Simulation summary

Crystal; Symmetry; Case; Theory; Remark; Result
TiPdAu; I4mm, tetragonal; ε_biax = -1.5% in the (110) plane; HSEsol; -; volume 15.1 Å3/atom
KNaCu2Br4; I222; -; vdW-DF3-opt2; -; conduction-band effective mass 0.60 m₀
PdNiAuIn; Pmmm, orthorhombic; biaxially strained by -3% in the (001) plane, cell otherwise fixed; WC; doubtful; Fermi velocity averaged over the Fermi surface 4.307 10⁵ m/s
PbGe3O8; P2/m; -; HLE17; -; conduction-band effective mass 0.20 m₀
Bi2Sb2S2Te3Se; Cm, monoclinic; -; LDA; -; conduction-band effective mass 0.12 m₀
HfNb3Ru2; P4/mmm, tetragonal; -; r²SCAN; -; "DOS within ~0.4 eV of E_F 0.923 states/eV per atom; highest Gamma-point phonon wavenumber of the calculated cell 225.1 cm^-1; ΔH_mix relative to Hf2Ru (P4/mmm) and Nb2Ru (P4/mmm) 109.4 meV atom⁻¹"
RbLiZnF6; P312, trigonal; uniaxial ε_[0001] = +1.5%, ε_⊥ = 0; LAK; -; computed bandgap energy 0.00 eV
K2CaZrS4; P2/m, monoclinic; -; GW (G0W0 from HSE06); -; computed minimum direct band gap 2.817 eV
anti-ThCr2Si2-type Gd2BiO2; -; ε_biax = -2% in the (001) plane; CHGNet 0.3.0 (machine-learned potential); -; frequency of the lowest Γ-point optical mode (negative values denote imaginary frequencies) 41.43 cm^-1
Li2PbGeCl6; R3; -; EV93; -; hole conductivity effective mass (directional harmonic mean) 3.387 m₀
GaAl3N4; P-4m2, tetragonal; ε_biax = +1% in the (100) plane; r²SCAN; -; "directionally averaged lattice thermal conductivity κ_L at 300 K 116.7 W/(m·K); phonon thermal conductivity perpendicular to the c-axis at 300 K 140.2 W/(m·K); c-axis component of the lattice thermal conductivity tensor at 300 K 69.56 W/(m·K); average lattice thermal conductivity of the isotopically pure crystal at 300 K 120.9 W/(m·K)"
Ba4NiZn; P4/mmm, tetragonal; -; HSE; without LO-TO splitting; highest phonon wavenumber at q = 0 (without LO–TO splitting) 107 cm^-1